LuTaSe4 [P-4m2]
functional: DFT (PBE)
remark: doubtful
D(E) averaged from about 0.2 eV below to about 0.2 eV above E<sub>F</sub>: 0.146 states/eV per atom

rhombohedral GaSbP<sub>6</sub> [R3m], (0001) plane strained biaxially by +2%
functional: DFT-LDA
D(E) averaged from about 0.2 eV below to about 0.2 eV above E<sub>F</sub>: 0.186 states/eV per atom

tetragonal ordered Cd<sub>0.5</sub>Hg<sub>0.5</sub>Te [P4/mmm]
functional: LDA (VWN)
D(E) averaged from about 0.2 eV below to about 0.2 eV above E<sub>F</sub>: 0.507 states/eV per atom
⟨v<sub>F</sub>⟩: 6.551 10⁵ m/s

TaSe<sub>2</sub> (tantalum(IV) selenide), 2D form
functional: WC
D(E) averaged from about 0.2 eV below to about 0.2 eV above E<sub>F</sub>: 0.792 states/eV per atom

trigonal NbMoN<sub>2</sub> (niobium molybdenum nitride) [P-3m1], (11-20) plane strained biaxially by +3%
functional: DFT (PBE)
D(E) averaged from about 0.2 eV below to about 0.2 eV above E<sub>F</sub>: 0.446 states/eV per atom
E(ε) − E(0): 37.16 meV per atom
avg. in-plane stress (+ = tension): 17.95 GPa

PtGe4 [Ccce]
functional: DFT (PBEsol)
D(E) averaged from about 0.2 eV below to about 0.2 eV above E<sub>F</sub>: 0.233 states/eV per atom

orthorhombic SiGeO<sub>2</sub>S<sub>2</sub> [Cmmm]
functional: PBE+D3
D(E) averaged from about 0.2 eV below to about 0.2 eV above E<sub>F</sub>: 0.118 states/eV per atom

tetragonal WFePtNi intermetallic [P4mm]
functional: DFT (PBE)
D(E) averaged from about 0.2 eV below to about 0.2 eV above E<sub>F</sub>: 0.814 states/eV per atom
⟨v<sub>F</sub>⟩: 3.263 10⁵ m/s
electron spin polarization in an energy window around E<sub>F</sub>: -36.55 %
maximum local spin moment: 2.900 Bohr magnetons

rhombohedral ZnGePAs [R3m], (0001) plane strained biaxially by -1%
functional: vdW-DF-cx
D(E) averaged from about 0.2 eV below to about 0.2 eV above E<sub>F</sub>: 0.223 states/eV per atom
⟨v<sub>F</sub>⟩: 4.546 10⁵ m/s

α-tungsten monocarbide
functional: PBE+rVV10L
D(E) averaged from about 0.2 eV below to about 0.2 eV above E<sub>F</sub>: 0.146 states/eV per atom

trigonal CoNiSi (cobalt nickel silicide) [P3m1]
functional: revTPSS
D(E) averaged from about 0.2 eV below to about 0.2 eV above E<sub>F</sub>: 0.644 states/eV per atom
electron spin polarization in an energy window around E<sub>F</sub>: -10.47 %
maximum local spin moment: 0.559 Bohr magnetons

TaReS2Te2 [P-6m2]
functional: PBE+D3(BJ)
D(E) averaged from about 0.2 eV below to about 0.2 eV above E<sub>F</sub>: 0.602 states/eV per atom

monoclinic PtCu<sub>5</sub> intermetallic [C2/m], +0.5% strain applied along the [001] axis
functional: WC
D(E) averaged from about 0.2 eV below to about 0.2 eV above E<sub>F</sub>: 0.310 states/eV per atom
E(ε) − E(0): 0.161 meV per atom
uniaxial stress σ (positive in tension): 0.868 GPa

monoclinic Fe<sub>6</sub>ZnSn intermetallic [P2/m]
functional: DFT (PBE)
D(E) averaged from about 0.2 eV below to about 0.2 eV above E<sub>F</sub>: 0.701 states/eV per atom
electron spin polarization in an energy window around E<sub>F</sub>: -36.07 %
maximum local spin moment: 2.618 Bohr magnetons

tetragonal MnFeNi<sub>6</sub> intermetallic [P4/mmm], (001) plane strained biaxially by -3.6%
functional: DFT-LDA
D(E) averaged from about 0.2 eV below to about 0.2 eV above E<sub>F</sub>: 0.923 states/eV per atom
electron spin polarization in an energy window around E<sub>F</sub>: -13.43 %
maximum local spin moment: 2.820 Bohr magnetons

tetragonal Pt<sub>5</sub>TlSi (platinum thallium silicide) [P4/mmm], (001) plane strained biaxially by +1.5%
functional: DFT (PBEsol)
D(E) averaged from about 0.2 eV below to about 0.2 eV above E<sub>F</sub>: 0.528 states/eV per atom
E(ε) − E(0): 6.889 meV per atom
avg. in-plane stress (+ = tension): 4.376 GPa

orthorhombic TaOTe [Pmn2<sub>1</sub>], in the unit cell of TaOSe
functional: r2SCAN meta-GGA
D(E) averaged from about 0.2 eV below to about 0.2 eV above E<sub>F</sub>: 0.539 states/eV per atom

GeSi3C4 [Pmm2], at 1 GPa
functional: r2SCAN meta-GGA
D(E) averaged from about 0.2 eV below to about 0.2 eV above E<sub>F</sub>: 0.169 states/eV per atom

Pb2FeNbO6 [P4/mmm]
functional: DFT (PBEsol)
D(E) averaged from about 0.2 eV below to about 0.2 eV above E<sub>F</sub>: 0.326 states/eV per atom
electron spin polarization in an energy window around E<sub>F</sub>: -48.32 %
maximum local spin moment: 2.940 Bohr magnetons
expt.: PbFe0.5Nb0.5O3 (alloy, rhombohedral perovskite, R3): ordered moment 0.8 μB (polycrystal, for Fe, 77 K, neutron diffraction)

L10 PtZn, (001) plane strained biaxially by -3.6%
functional: DFT (PBEsol)
D(E) averaged from about 0.2 eV below to about 0.2 eV above E<sub>F</sub>: 0.243 states/eV per atom
⟨v<sub>F</sub>⟩: 11.37 10⁵ m/s
avg. in-plane stress (+ = tension): -9.304 GPa

trigonal TaVC (tantalum vanadium carbide) [P3m1]
functional: r2SCAN meta-GGA
D(E) averaged from about 0.2 eV below to about 0.2 eV above E<sub>F</sub>: 0.321 states/eV per atom
⟨v<sub>F</sub>⟩: 2.940 10⁵ m/s

SnRuSr2O6 [I4/m, No. 87], external pressure of 2.5 GPa
functional: DFT (PBEsol)
D(E) averaged from about 0.2 eV below to about 0.2 eV above E<sub>F</sub>: 0.494 states/eV per atom
electron spin polarization in an energy window around E<sub>F</sub>: -99.58 %

AlB2-type zirconium boride [P6/mmm], +1.2% strain applied along the [11-20] axis
functional: DFT (PBE)
D(E) averaged from about 0.2 eV below to about 0.2 eV above E<sub>F</sub>: 0.108 states/eV per atom
E(ε) − E(0): 2.288 meV per atom
uniaxial stress σ (positive in tension): 6.056 GPa

tetragonal CuAlO<sub>2</sub> (copper(I) aluminate) [I4mm], pressurized to 8 GPa
functional: PBE+D3(BJ)
D(E) averaged from about 0.2 eV below to about 0.2 eV above E<sub>F</sub>: 0.315 states/eV per atom
⟨v<sub>F</sub>⟩: 3.129 10⁵ m/s